## Mg-Au-In compound MgAu₈In₂ (#71)
DFT-r2SCAN results
theoretical band gap with spin-orbit coupling: 0.00 eV

## NiPSe₃ (#12)
r²SCAN+rVV10 results
gap slope with pressure: -44.2 meV/GPa
theoretical gap slope with log volume: 1.23 eV
theoretical least direct gap slope with log volume: 1.58 eV
log moment slope with log volume: 0.17
hydrostatic bulk modulus: 27.8 GPa

## tungsten chromium boride WCrB (#62)
DFT-r2SCAN results
states at the Fermi level: 0.59 per eV per atom

## Fe7Pd6 (Pbam)
DFT-r2SCAN results
magnetic moment: 1.71 μB per atom